crystal & symmetry & theory & result \\
\hline
Li2Ni3AlO6 & C2 & r²SCAN+U, with HSE06's ε∞ & highest Γ-point phonon frequency including LO–TO splitting 698 cm^-1 \\
VCa5O6 & C2/m & r²SCAN, with HSE06's ε∞ & highest Γ-point phonon frequency including LO–TO splitting 584 cm^-1; static birefringence Δn(0) 0.041 \\